DFT results

- monoclinic Sc3AsTe2 (C2/c), (010) slab, t_film = 18.0 Å: r2SCAN+SOC (remark: doubtful: it includes the strain energy of another functional's geometry) surface energy 1.17 J/m2
- monoclinic VNbO5 (P21/m), (010) slab, t_film = 3.7 Å: N12 (remark: doubtful: it includes the strain energy of another functional's geometry) surface energy 0.45 J/m2